Ni3Al (space group Pm-3m), randomly placed Ni atoms on Al sites, 12.0 per 100 lattice sites, or 48% of the Al sites, begun with parallel moments by DFT-PBEsol (remark: any ferromagnetism of this host is weak, and may not be real) → average local moment magnitude 0.33 μ_B, maximum magnitude of the on-site magnetic moment 0.61 μ_B